First-principles data

formula & case & method & zero-point correction to the activation barrier (from the adsorbed state) [eV] & zero-point correction to the transition-state energy (relative to the separated reactants) [eV] & zero-point correction to the adsorption energy before reaction [eV] & zero-point correction to the reaction energy (from the separated reactants to the product) [eV] \\
\hline
clean Si(001)-2x1 with its in-plane lattice constant changed by +1.5% & reaction SiH3CH3(g) → SiH2CH3* + H* (dissociative adsorption) at the two atoms of one dimer (bare Si and bare Si), A = 2.44 nm² per surface cell & r²SCAN+rVV10 & -0.02 & 0.01 & 0.03 & 0.05 \\
α-cristobalite SiO2(101) with 4.9 single silanols per nm² & etch step (*NH)2(*O)SiF + HF(g) → (*NH)(*O)SiF2···*NH2 (HF adding across the Si-N back bond; NH in place of two of the site's O neighbours), 1.63 nm² cell & r²SCAN+rVV10 & -0.06 & 0.03 & 0.08 & 0.17 \\
otherwise hydrogen-terminated Si(001) 2x1 surface with rebonded SB-type steps & reaction GeH4(g) → GeH3* + H* (dissociative adsorption; GeH3 goes to the Ge atom and H to the Si atom) at two neighbouring rebonded atoms at a step's foot (bare Si and bare Ge), A = 4.73 nm² per surface cell & r²SCAN+rVV10 & -0.04 & -0.02 & 0.02 & 0.04 \\